DFT results

[r2SCAN] ScSnSbO6 (P42nm), (110) surface: E_vac − E_VBM = 7.61 eV
[r2SCAN] takedaite (tricalcium borate), (0001) surface plane: E_vac − E_VBM = 5.46 eV
[r2SCAN+rVV10] Cs₂MgSe₂ (cesium magnesium selenide) (Ibam), (010) surface plane: E_vac − E_VBM = 3.46 eV
[r2SCAN+rVV10] two-layer pseudowollastonite (CaSiO3) (C2/c), (10-1) surface: E_vac − E_VBM = 7.09 eV
[r2SCAN] (100) CaSi₄O₉ surface (C2): E_vac − E_VBM = 6.93 eV
[r2SCAN] Bi₃VO₇ (bismuth vanadium oxide) (P1̄), (001) surface plane: E_vac − E_VBM = 6.20 eV
[r2SCAN+rVV10] NaPaO₃ (sodium protactinium oxide) (R3c), (112̄0) surface plane: E_vac − E_VBM = 5.71 eV
[r2SCAN+rVV10] Cs₃Ag₃Sb₂ (cesium silver antimonide) (R3̄m), (0001) surface plane: E_vac − E_VBM = 2.71 eV
[r2SCAN+rVV10] PbCdBr4 (P2/c), (110) surface: E_vac − E_VBM = 6.94 eV
[r2SCAN+rVV10] (001) Ba₂LuHO₃ surface (P4/nmm): E_vac − E_VBM = 4.04 eV
[r2SCAN] (012) calcium metagermanate perovskite surface (Pnma): E_vac − E_VBM = 6.83 eV
[r2SCAN+rVV10] AgIn3As2S2 (P-4m2), (001) surface: E_vac − E_VBM = 5.92 eV